DFT results

otherwise H-covered Si(001)-2×1 with rebonded SB steps, reaction Al(CH3)3(g) → Al(CH3)2* + CH3* (dissociative adsorption) at two neighbouring rebonded atoms at a step's foot (bare Si and bare Si), 4.73 nm² cell by rev-vdW-DF2//r²SCAN+rVV10 (remark: not checked against measurements) -> adsorption energy before reaction (negative if bound) -1.02 eV, reaction energy (from the separated reactants to the product) -2.77 eV
(101) surface of α-cristobalite SiO2 with 4.9 fluorine atoms per square nanometer, etch step (*O)3SiF + ClF3(g) → (*O)2SiF2 + *OClF2 (ClF3 breaking the Si-O back bond), in-plane cell area of 1.63 nm² by HSE06-D3(BJ)//r²SCAN+rVV10 (remark: not checked against measurements) -> adsorption energy before reaction (negative if bound) -0.23 eV
clean Si(001)-2×1, reaction SiH3CH3(g) → SiH2CH3* + H* (dissociative adsorption) at the two atoms of one dimer (bare Ge and bare Ge), 2.36 nm² cell by r²SCAN+rVV10 (remark: not checked against measurements) -> adsorption energy before reaction (negative if bound) -0.53 eV, reaction energy (from the separated reactants to the product) -1.72 eV
germanium (100)-(2×1) with a single chlorine on each dimer atom, etch step (*Ge)2GeCl2 + Cl(g) → (*Ge)GeCl3 + *Ge• (Cl• breaking the Ge-Ge back bond; once the site has reacted with 1 Cl2), cell area 1.28 nm² by rev-vdW-DF2//r²SCAN+rVV10 (remark: not checked against measurements; includes the strain of a crowded layer; without the halogen atom's spin-orbit coupling) -> adsorption energy before reaction (negative if bound) -0.47 eV
clean (10-10)-oriented slab of wurtzite ZnO, ligand transfer O* + Hacac → O-H* + acac*, which hands acac to a top Zn atom (originally bonded to 3 O), cell area 1.34 nm² by r²SCAN+rVV10 (remark: not checked against measurements) -> adsorption energy before reaction (negative if bound) -1.56 eV, reaction energy (from the separated reactants to the product) -2.01 eV, reaction energy (from the separated reactants to the product, in the surface's lowest form found) -2.41 eV
β-Si3N4(0001) bearing 6.0 NH2 groups and 6.0 NH groups per nm², reaction N-H* + GaEt3 → N-GaEt2* + C2H6 (first ligand exchange), surface supercell of 1.50 nm² by rev-vdW-DF2//r²SCAN+rVV10 (remark: not checked against measurements) -> adsorption energy before reaction (negative if bound) -0.99 eV, reaction energy (from the separated reactants to the separated products) -0.89 eV, reaction energy (from the separated reactants to the separated products, at the best site found) -0.95 eV, reaction energy (from the separated reactants to the adsorbed products, before desorption) -1.12 eV, desorption energy of the gaseous product 0.23 eV
bare anatase TiO2 (101) slab, etch step CH3F(g) → CH3 (on 1 O) + F (on 1 Ti) (CH3F breaking its C-F bond), cell area 1.16 nm² by ωB97M-V//r²SCAN+rVV10 (remark: not checked against measurements) -> adsorption energy before reaction (negative if bound) -0.66 eV, reaction energy (from the separated reactants to the product) -1.27 eV
H-covered (000-1) face of 4H-SiC, reaction AlCH3(g) + H* → AlH(CH3)* (insertion in a surface bond) at a surface C atom, surface supercell of 0.98 nm² by ωB97M-V//r²SCAN+rVV10 (remark: not checked against measurements) -> adsorption energy before reaction (negative if bound) -0.29 eV, reaction energy (from the separated reactants to the product) -1.69 eV
bare GaAs(110) surface, reaction AsH3(g) → AsH2* + H* (dissociative adsorption; AsH2 goes to the Ga atom and H to the As atom) at two bonded surface atoms (bare Ga and bare As), surface supercell of 1.35 nm² by r²SCAN+rVV10 (remark: not checked against measurements) -> adsorption energy before reaction (negative if bound) -0.66 eV, reaction energy (from the separated reactants to the product) -0.73 eV
bare (001) face of tetragonal-phase SrTiO3, terminated by a SrO plane, etch step CF4(g) → CF3 (on 1 O and 1 Sr) + F (on 4 Sr and 1 Ti) (CF4 breaking its C-F bond), cell area 1.21 nm² by ωB97M-V//r²SCAN+rVV10 (remark: not checked against measurements) -> adsorption energy before reaction (negative if bound) -0.29 eV, reaction energy (from the separated reactants to the product) -3.35 eV
HfF4(100) surface, ligand transfer F* + SiHCl(CH3)2 → Cl* + SiHF(CH3)2, which hands Cl to a top Hf atom (originally bonded to 6 F), cell area 1.52 nm² by HSE06-D3(BJ)//r²SCAN+rVV10 (remark: not checked against measurements) -> adsorption energy before reaction (negative if bound) -0.95 eV, reaction energy (from the separated reactants to the separated products) -0.15 eV, reaction energy (from the separated reactants to the adsorbed products, before desorption) -0.99 eV, desorption energy of the gaseous product 0.84 eV
fluorinated (-111) surface of monoclinic HfO2 with 18.3 F atoms per nm², ligand transfer F* + AlCl(CH3)2 → CH3* + AlFCl(CH3), which hands CH3 to a top Hf atom (originally bonded to 5 F and 3 O; already with 1 CH3 in place of as many F), cell area 1.31 nm² by ωB97M-V//r²SCAN+rVV10 (remark: not checked against measurements; the starting surface has a lower form; the surface is metastable, as it has a lower form) -> adsorption energy before reaction (negative if bound) -1.54 eV, reaction energy (from the separated reactants to the separated products, in the surface's lowest form found) 0.82 eV
Si(001)-2×1 with H background coverage around the reaction site and one Ga surface atom at the nearest like site not bonded to that site, reaction SiHCl3(g) → SiHCl2* + Cl* (dissociative adsorption) at the two atoms of one dimer (bare Si and bare Si), no hydrogen adsorbed on gallium, 2.36 nm^2 supercell by HSE06-D3(BJ)//r²SCAN+rVV10 (remark: not checked against measurements) -> adsorption energy before reaction (negative if bound) -0.64 eV, reaction energy (from the separated reactants to the product) -2.65 eV
AlN(0001) with a mixed termination of 75% Al–OH and 25% Al–H2O, etch step *Al + *OH + HF(g) → *Al-F + H2O(g) (HF turning OH into H2O), cell area 1.00 nm² by rev-vdW-DF2//r²SCAN+rVV10 (remark: not checked against measurements; other bonds change too; the polar slab has an unscreened field; the surface is metastable, as it has a lower form) -> adsorption energy before reaction (negative if bound) -0.83 eV